{"compound": "La₄Sc", "space_group": "No. 166", "system": "external pressure of 1.5 GPa", "method": "HSE06", "electronic density of states near the Fermi level (within about 0.2 eV) [states/eV per atom]": 1.116}